{"formula": "YPtPdIn", "sg": "F-43m", "xc": "DFT-PBEsol", "elastic stiffness coefficient c44 [GPa]": 44.30, "Voigt-Reuss-Hill Poisson ratio ν_VRH": 0.388, "polycrystalline longitudinal sound velocity [km/s]": 3.921, "transverse acoustic velocity vT in polycrystalline form [km/s]": 1.679, "θD from the mean sound velocity [K]": 212.5}
{"formula": "tetragonal CuNi2Co", "sg": "P4/mmm", "xc": "EAM (force field)", "elastic stiffness coefficient c44 [GPa]": 108.7, "Voigt-Reuss-Hill Poisson ratio ν_VRH": 0.300, "polycrystalline longitudinal sound velocity [km/s]": 5.403, "transverse acoustic velocity vT in polycrystalline form [km/s]": 2.887, "θD from the mean sound velocity [K]": 429.3}